cubic Cs2 H6 Pd1 (Fm-3m), 3 GPa / PBEsol+D3(BJ) / average volume per atom: 15.8 Å³ per atom
Sc3Al4Ge2 (P-62m), on the lattice of Y3Al4Ge2 / r²SCAN / DOS near E_F (about ±0.2 eV): 0.568 states/eV per atom
rock-salt MgSe (Fm-3m), +3.6% uniaxial strain along [001] / r²SCAN+D3(BJ) (remark: without LO-TO splitting) / highest optical phonon frequency at Γ: 211 cm-1
monoclinic S5 Se1 W2 Zr1 (Cm), 6 GPa / HSE / calculated energy band gap: 0.00 eV
rhombohedral Mg1 S2 Se2 Zn3 (R-3m) / GGA-PBEsol / formation energy per atom: -0.70 eV atom⁻¹
CsCu2BiCl6 (R-3), at 1.5 GPa / r²SCAN / average volume per atom: 30.9 Å³ per atom
monoclinic Ba1 Ca2 O5 Sr2 (C2/m) / r²SCAN / calculated energy band gap: 3.46 eV
orthorhombic Ge1 Pd1 Si1 V1 (Pmn21) / r²SCAN+D3(BJ)-ATM / DOS near E_F (about ±0.2 eV): 0.703 states/eV per atom